DFT results

HSE06 predicts that MnNaCl4 [C2/c, monoclinic] has a calculated E_gap of 2.6 eV.
derived from AMSET without the carriers' screening of phonons (r2SCAN's bands fitted to HSE06's, with spin-orbit coupling), and from the phonons' Boltzmann equation (r2SCAN+rVV10) gives ordered MgTe0.5Se0.5 [R3m, rhombohedral] a peak p-type ZT at 600 K with the lattice thermal conductivity scaled from 300 K of 0.0448.
G0W0 from r2SCAN (with r2SCAN's spin-orbit coupling added) predicts that GaAuZnS3 [P1, triclinic] has a calculated minimum direct band gap (G0W0+SOC) of 2.80 eV and a calculated G0W0+SOC direct–fundamental gap difference of 0.21 eV.
r2SCAN+rVV10 predicts that the (102) facet of Sn2Ba3 [P4_32_12, tetragonal] has a surface energy γ of 0.6 J/m².
r2SCAN gives AlSiO3 [P-31m, trigonal] a r2SCAN Boltzmann-transport lattice thermal conductivity κl along the best-conducting direction at 300 K of 68.52 W/(m·K).
r2SCAN+rVV10 predicts that AgTe5 [Cmcm, orthorhombic] has a bulk elastic modulus of 52 GPa.
r2SCAN gives Pd5Ag2Sb [I4/mmm] a magnetic moment per atom of 0.0 Bohr magnetons per atom.
r2SCAN gives Ti2In6O13 [R-3, rhombohedral] an E_form of -2.2 eV atom⁻¹.